DFT results

formula, space group, case, method, remark, highest Γ-point phonon frequency [cm-1]
CrFe5Al4, P4/mmm, -, MACE-MPA-0 (machine-learned potential), without LO-TO splitting, 297
TiAg₂Al, "Fm-3m, cubic", -, HSE06, without LO-TO splitting, 231
MnFe₃Te₄, "P-42m, tetragonal", -, PBEsol, without LO-TO splitting, 243
ScAlO3, R-3c, -, WC, without LO-TO splitting, 750
PdSBr, "C2/m, monoclinic", -, rev-vdW-DF2, without LO-TO splitting, 413
Sr₄Te₃S, "Pm-3m, cubic", -1% strain applied along the [001] axis, PBEsol, without LO-TO splitting, 157
MgNi2Sb, Fm-3m, -, PBEsol, without LO-TO splitting, 284
C₁₀H₂₄Cu₂N₄O₈, "P-1, triclinic", pressurized to 2 GPa, r2SCAN+D3(BJ), not the ground state; without LO-TO splitting, 3199